Computed values

F₁₃Sb₂(012) surface in P1̄, Sb-terminated, with F beneath; r2SCAN+rVV10 (remark: The work function lies outside the usual range, so it may be wrong); outer atoms move out from slab middle (Sb) -0.33 Å
beta-Ca2SiO4 in P21/c, (010) surface, ending in half a plane of Ca2O2 over CaO2, Si, 2 O, Si, CaO2 and Ca2O2; DFT (r2SCAN); outer atoms move out from slab middle (Ca) -0.22 Å; outer atoms move out from slab middle (O) -0.11 Å